pristine (1̄11) facet of m-ZrO₂, surface Zr atom (bonded to 6 O, and to F of the adsorbate; 0.8 Å below the adsorbate-free surface's top heavy atom; one of 2 alike) beside reacted hexafluorobutadiene (split into C4F4 (on O and Zr) and 2 × F (on Zr)), coverage 0.75 per nm² by HSE06 ΔSCF on r2SCAN+rVV10 geometries (remark: its lab check passed, but had no case like this; its calibration, in a metal, may not carry over; other products may be lower; less sure for a transition metal in a compound) → Zr 3d5/2 XPS binding energy referred to the vacuum level of the surface before adsorption and calibrated to a single measured peak 187.02 eV